{"compound": "cadmium metastannate (CdSnO3)", "space_group": "C2/m, #12", "method": "DFT-PBE", "remark": "doubtful", "mh* (harmonic average over directions) [mₑ]": 1.488}
{"compound": "24H-cadmium(II) iodide", "space_group": "P3m1, #156", "system": "2D sheet, 2 layers", "method": "optB88-vdW", "mh* (harmonic average over directions) [mₑ]": 0.694}
{"compound": "Hf2SrBaO6", "space_group": "Cmmm, #65", "method": "DFT-r2SCAN", "remark": "doubtful", "mh* (harmonic average over directions) [mₑ]": 1.544}
{"compound": "GaIn3Te4", "space_group": "Cmcm, #63", "method": "DFT-r2SCAN", "remark": "doubtful: the gap is so narrow that the bands may be inverted", "mh* (harmonic average over directions) [mₑ]": 0.395}
{"compound": "MgGeO3", "space_group": "C2/m", "method": "DFT (LDA)", "remark": "doubtful", "mh* (harmonic average over directions) [mₑ]": 6.508}
{"compound": "SnSi3S4Se4", "space_group": "P1", "method": "DFT-PBEsol", "remark": "doubtful", "mh* (harmonic average over directions) [mₑ]": 0.717}
{"compound": "WMoSeTe3", "space_group": "Pmm2, #25", "method": "GLLB-SC", "mh* (harmonic average over directions) [mₑ]": 0.663}
{"compound": "CdTeMoO6", "space_group": "P-421m, #113", "system": "2D sheet, 1 layer", "method": "DFT-PBE", "remark": "doubtful", "mh* (harmonic average over directions) [mₑ]": 2.410}
{"compound": "Al2GaInO6", "space_group": "R3, #146", "method": "LAK", "remark": "doubtful", "mh* (harmonic average over directions) [mₑ]": 1.803}
{"compound": "Sn5MgO6", "space_group": "Pmm2, #25", "method": "rVV10", "mh* (harmonic average over directions) [mₑ]": 1.081, "Voigt–Reuss–Hill shear modulus [GPa]": 19.88, "Hill Young's modulus EH [GPa]": 50.05, "polycrystalline Poisson's ratio ν (Hill average)": 0.259}
{"compound": "In2TeSe", "space_group": "R3m, #160", "system": "2D sheet, 2 layers", "method": "PBE+D4", "mh* (harmonic average over directions) [mₑ]": 1.630}
{"compound": "W4S3O5", "space_group": "Cm", "system": "sheet, 2 layers", "method": "r2SCAN+rVV10", "mh* (harmonic average over directions) [mₑ]": 0.816}
{"compound": "In2Li2Rb3CsCl12", "space_group": "R3m, #160", "method": "vdW-DF", "mh* (harmonic average over directions) [mₑ]": 1.874, "excess enthalpy over a mechanical mixture of R-3m Cs2LiInCl6 and R-3m Rb2LiInCl6 [meV atom⁻¹]": 0.928}
{"compound": "SnGe4CSi14", "space_group": "P1, #1", "method": "DFT-r2SCAN", "mh* (harmonic average over directions) [mₑ]": 0.223, "excess enthalpy over a mechanical mixture of P1 Ge2CSi7 and P1 SnGe2Si7 [meV atom⁻¹]": 6.261}
{"compound": "WMoO4", "space_group": "Cm", "method": "DFT (LDA)", "mh* (harmonic average over directions) [mₑ]": 0.455}
{"compound": "NiNa2Cl4", "space_group": "Pbam, #55", "method": "DFT-PBE", "mh* (harmonic average over directions) [mₑ]": 2.317, "largest atomic spin magnetic moment [μB]": 1.487}